Computed values

Aluminum replacing silicon adjacent to a potassium interstitial defect in alpha-quartz SiO2 (charge 0, atom: K with 8 O at 2.38 to 3.01 Å, 1 Al at 2.94 Å and 1 Si at 2.97 Å, part of the defect) was studied in HSE06 ΔSCF on r²SCAN geometries (remark: such values missed their lab check, which had only other elements), where its K 2p core-level shift with respect to the potassium interstitial in the +1 charge state equals -1.07 eV.
Within r²SCAN ΔSCF, potassium replacing tin adjacent to a hydrogen interstitial defect in tetragonal SnO (charge 0, atom: K with 4 O at 2.60 to 2.79 Å, part of the defect) (remark: such values missed their lab check, which had only other elements) is found to have a K 2p core-level binding energy shift relative to substitutional K on the Sn site in charge state -1 of 0.48 eV, an initial-state component of the K 2p XPS chemical shift, referenced to potassium substituting for tin in the -1 charge state of 0.42 eV and a final-state relaxation contribution to the K 2p BE shift (reference: K on the Sn sublattice at charge -1) of 0.06 eV.